Calculated properties

Formula & Space group & Functional & Result \\
\hline
C$_7$H$_{10}$O$_4$S$_2$ & No. 9 & r2SCAN+rVV10 & distance to the convex hull 241 meV atom⁻¹; cohesive energy (E$_{coh}$) 4.47 eV per atom; density 1.60 g/cm3 \\
SrMn4F12 & Im-3m & r2SCAN+U & density of states at the Fermi level 0.17 per eV per atom \\
BaNi$_5$InP$_2$ & No. 123 & DFT (r2SCAN) & bulk modulus 79 GPa \\
YScNi2 & Amm2 & DFT (r2SCAN) & abs. cross section per particle volume (small sphere in water, 400–700 nm) 17 μm²/μm³; abs. cross section per particle volume (small sphere in water, 700–1350 nm) 5.1 μm²/μm³ \\